DFT results

strontium tungstate (I4₁/amd) | DFT (r2SCAN) | elastic stiffness coefficient c33: 148.4 GPa | elastic stiffness coefficient c44: 22.61 GPa | Poisson's ratio νH in the Hill approximation: 0.345 | speed of sound (longitudinal, polycrystalline): 4.294 km s⁻¹ | transverse acoustic velocity vT in polycrystalline form: 2.087 km s⁻¹ | Debye temperature derived from elastic moduli: 271.4 K
Mg₂HgCdSe₄ (P3m1) | hybrid DFT (HSE06) | elastic stiffness coefficient c33: 79.97 GPa | elastic stiffness coefficient c44: 14.34 GPa | Poisson's ratio νH in the Hill approximation: 0.351 | speed of sound (longitudinal, polycrystalline): 3.761 km s⁻¹ | transverse acoustic velocity vT in polycrystalline form: 1.803 km s⁻¹ | Debye temperature derived from elastic moduli: 199.3 K
SrLiAs (P6₃/mmc) | WC | elastic stiffness coefficient c33: 64.84 GPa | elastic stiffness coefficient c44: 38.76 GPa | Poisson's ratio νH in the Hill approximation: 0.171 | speed of sound (longitudinal, polycrystalline): 4.805 km s⁻¹ | transverse acoustic velocity vT in polycrystalline form: 3.028 km s⁻¹ | Debye temperature derived from elastic moduli: 347.3 K
Al₅P₂AsSb₂ (I4̄m2) | DFT-PBEsol | elastic stiffness coefficient c33: 98.24 GPa | elastic stiffness coefficient c44: 44.74 GPa | Poisson's ratio νH in the Hill approximation: 0.278 | hardness (Vickers, empirical estimate): 5.397 GPa | speed of sound (longitudinal, polycrystalline): 5.736 km s⁻¹ | transverse acoustic velocity vT in polycrystalline form: 3.181 km s⁻¹
B₂Al₄As₅P (P3m1) | DFT-PBEsol | elastic stiffness coefficient c33: 213.6 GPa | elastic stiffness coefficient c44: 36.81 GPa | Poisson's ratio νH in the Hill approximation: 0.262 | hardness (Vickers, empirical estimate): 7.244 GPa | speed of sound (longitudinal, polycrystalline): 6.239 km s⁻¹ | transverse acoustic velocity vT in polycrystalline form: 3.542 km s⁻¹
ScRhInAl₄ (P4/mmm) | hybrid DFT (HSE06) | elastic stiffness coefficient c33: 196.2 GPa | elastic stiffness coefficient c44: 56.42 GPa | Poisson's ratio νH in the Hill approximation: 0.253 | speed of sound (longitudinal, polycrystalline): 6.136 km s⁻¹ | transverse acoustic velocity vT in polycrystalline form: 3.527 km s⁻¹ | Debye temperature derived from elastic moduli: 447.2 K
Nb₇Mo (I4/mmm) | DFT-PBEsol | elastic stiffness coefficient c33: 281.4 GPa | elastic stiffness coefficient c44: 16.91 GPa | Poisson's ratio νH in the Hill approximation: 0.434
Cs4HgP2 (R-3m) | DFT-PBEsol | elastic stiffness coefficient c33: 32.69 GPa | elastic stiffness coefficient c44: 4.62 GPa | Poisson's ratio νH in the Hill approximation: 0.305 | speed of sound (longitudinal, polycrystalline): 2.291 km s⁻¹ | transverse acoustic velocity vT in polycrystalline form: 1.214 km s⁻¹ | Debye temperature derived from elastic moduli: 115.1 K